First-principles data

monoclinic hafnium oxide, Nb_Hf–Oᵢ pair, charge -2, spin 1/2, about C1 symmetry, nucleus: Nb with 8 O at 2.03 to 2.37 Å, part of the defect and with the most spin by PBEsol on HSE06 geometries (remark: not checked against measurements) → quadrupole coupling eQVzz/h of ⁹³Nb 71.6 MHz